DFT results

compound	space group	system	method	result	measured
chalcopyrite silver gallium sulfide	I$\bar{4}$2d	(110) surface, 6.1 Å film	PBE0@PBE	theoretical electronic band gap 3.7 eV	bulk AgGaS2 (chalcopyrite, I-42d): band gap 2.63 eV (direct)
RuTiGe	-	(001)-cut slab, about 12 Å thick (on the ordered crystal's own axes)	DFT-PBEsol	near-Fermi-level density of states (DOS, window half-width ≈ 0.2 eV) 0.471 states/eV per atom	-
orthorhombic boron nitride	Fmm2	two-dimensional (2D) nanosheet, 2 layers	LAK	theoretical electronic band gap 4.8 eV	BN (hexagonal, P63/mmc): band gap 5.9 eV (monolayer, 298 K, approximate value)
triclinic Si$_{3}$GeN$_{4}$O$_{2}$	P1	-	MACE-MPA-0+D3(BJ) (machine-learned potential)	mean atomic volume 12 Å^3/atom	-